Computed values

| compound | symmetry | system | experiment | functional | remark | result |
|---|---|---|---|---|---|---|
| B3In2N3Sb2Te6 | P3 | - | - | rev-vdW-DF2 | - | formation energy from the elements -0.60 eV per atom |
| F2N2Y3 | R-3m | - | - | r²SCAN+D4 | - | magnetic moment 0.00 μB/atom |
| K2S4SiZn | C2/c | (100) slab | - | r²SCAN | - | surface energy per unit area 0.14 J m⁻² |
| Ca2O16Zr7 | C2/m | - | - | HSE06 | - | calculated band gap 5.11 eV |
| HfSn6S8 | Fm-3m | - | - | r²SCAN | - | magnetic moment 0.00 μB/atom |
| BaIr2B2 | Fddd | gap: HSE06, wavelength: 248, period: 100, width: 30, height: 150 | - | an index that was given by hand | with an index that was given by hand | WGP extinction ratio at 248 nm 31.2 dB; transmission of the wire grid at 248 nm 45 %; real part of the film's complex refractive index at 248 nm 2.30; film extinction coefficient at 248 nm 1.55 |
| SrLa3Te4 | Pm-3m | - | - | PBEsol | - | bulk modulus K 56 GPa |
| zinc-blende GaN | F-43m | - | - | r²SCAN | - | piezoelectric d coefficient for hydrostatic loading 0.0 pC/N; maximum shear-mode piezoelectric charge coefficient 2.2 pC/N; largest squared coupling factor of the thickness-shear mode 0.9 % |
| Cu4SnZn | F-43m | - | - | r²SCAN | - | shear modulus 54 GPa; Young's modulus (Y) 142 GPa |
| Zn3WN4 | Pmn21 | - | - | r²SCAN | - | formation energy from the elements -0.42 eV per atom |
| CoCrMgS4 | Imma | - | - | r²SCAN | - | volume per atom 17.7 Å^3/atom |
| ordered Cd0.5Zn0.5O | P-4m2 | temperature: 300 | - | Boltzmann equation in PET-MAD, on a structure that the potential relaxed and DFT didn't | - | MLIP-BTE fraction of phonon thermal conductivity arising from intermode tunneling at 300 K 0.55 %; 4ph share of the total scattering rate of heat-carrying phonons at 300 K (phonon BTE with an ML potential) 12.4 %; MLIP-BTE mean free path Λ_50 at 50% thermal conductivity accumulation at 300 K 51.2 nm; lattice thermal conductivity along the a axis at 300 K from the Boltzmann transport equation with a machine learning interatomic potential 22.34 W m-1 K-1; κ_L along b at 300 K (BTE, MLIP) 22.34 W m-1 K-1; κ_L,c(300 K) from MLIP + phonon BTE 13.80 W m-1 K-1 |
| C2TiW | P6_3/mmc | - | - | r²SCAN | - | shear modulus 233 GPa; Young's modulus (Y) 566 GPa |
| Ge2Rh3 | P-3m1 | - | - | PBEsol | - | theoretical density 10.20 g/cm3; energy above the convex hull of competing phases 18 meV/atom; DOS at the Fermi level 0.28 per eV per atom |
| AuSiP | P63mc | - | - | r²SCAN | - | shear modulus 42 GPa; Young's modulus (Y) 109 GPa |
| pyrochlore Hf2La2O7 | Fd-3m | - | Hf2La2O7 (pyrochlore, Fd-3m): optical gap = 5.55 eV (film, indirect, annealed at 950 C, transmittance Tauc plot) | HSE06 | - | calculated E_g (direct) 5.98 eV; calculated band gap including spin-orbit coupling 5.90 eV |
| Sc2Si3O9 | P-1 | - | - | r²SCAN | - | ε_∞ 3.17; frequency of the lowest-lying optic mode at the zone centre 55 cm^-1; highest zone-centre phonon wavenumber with the longitudinal-optical (LO) correction 1226 cm^-1 |
| Tl2Ba2Pb2Mg3Ge4S16 | I-42d | - | - | HSE06 | - | magnetic moment 0.00 μB/atom |
| CaCrO7P2 | P-1 | - | - | HSE06 | without scattering by spins | a-axis lattice thermal conductivity at 600 K (BTE, HSE06) 2.20 W m-1 K-1; κ_ph,b (600 K, HSE06 BTE) 2.46 W m-1 K-1; component of the lattice thermal conductivity tensor along c at 600 K (DFT-HSE06, BTE) 1.84 W m-1 K-1; average isotopically pure lattice thermal conductivity at 600 K (BTE, HSE06) 2.18 W m-1 K-1; phonon thermal conductivity in the direction of highest conductivity at 600 K from HSE06 Boltzmann transport calculations 2.54 W m-1 K-1 |
| Er4O24RbTa2TlW4 | P2 | - | - | PBE0, of the electrons alone, at long wavelengths | - | birefringence Δn 0.083; refractive index 1.986 |
| Ge2In3Mg3 | P6_3/mcm | - | - | r²SCAN | - | width of the energy window where the principal components of Re ε differ in sign 0.00 eV; C* (CIE L*C*h) 1; color coordinate L* 93; CIE a* 0.00; b* value -1; minimum plasma frequency over polarization directions 5.07 eV |
| Al2Bi3NaRbSb5 | Pmn2_1 | temperature: 300 | - | Boltzmann equation in PET-MAD, on a structure that the potential relaxed and DFT didn't | - | mean lattice thermal conductivity κ_L at 300 K (BTE, machine learning potential) 0.61 W m-1 K-1; largest eigenvalue of the κ_l tensor at 300 K (MLIP + BTE) 1.17 W m-1 K-1; MLIP-BTE phonon thermal conductivity at 300 K, minimised over all directions 0.32 W m-1 K-1; lattice thermal conductivity anisotropy ratio κ_max/κ_min at 300 K (BTE, machine-learned potential) 3.60; MLIP-BTE average κ_lat at 300 K with no isotope scattering 0.61 W m-1 K-1; mean relative phonon linewidth at 300 K (BTE, machine-learning potential) 3.93 % |
| ordered MnGe0.5Si0.5 | P2_1 | gap: HSE06 | - | r²SCAN, with independent particles | - | thickness for OD 3 at 193 nm 36 nm; real part of the film's complex refractive index at 193 nm 2.43; film extinction coefficient at 193 nm 2.80 |
| CuO7Pt2Ti | P-1 | - | - | r²SCAN+U | - | theoretical density 8.59 g/cm3; energy above the convex hull of competing phases 49 meV/atom |